Simulation summary

- Ba2Pt3CuSn4 [P-4m2], +1.5% uniaxial strain along [001]: r2SCAN-L density of states within about 0.2 eV of the Fermi level 0.512 states/eV per atom
- YCuO3 [R-3c]: LDA density of states within about 0.2 eV of the Fermi level 0.245 states/eV per atom
- CdRuNi2C [P4/mmm]: AM05 density of states within about 0.2 eV of the Fermi level 0.438 states/eV per atom
- MoIrSi [P-62m]: PBEsol+SOC density of states within about 0.2 eV of the Fermi level 0.900 states/eV per atom